{"formula": "ThHf2N4", "sg": "Cmcm", "case": "(110) surface", "xc": "r2SCAN meta-GGA", "γ_surf [J/m²]": 1.60}
{"formula": "Sc7Y3O14(102)", "sg": "Cm", "xc": "DFT (PBEsol)", "γ_surf [J/m²]": 1.30}
{"formula": "CuHf(102)", "sg": "P4/nmm", "xc": "DFT (PBEsol)", "γ_surf [J/m²]": 2.01}
{"formula": "SnZr7O16(10-1)", "sg": "P-1", "xc": "r2SCAN meta-GGA", "γ_surf [J/m²]": 1.17}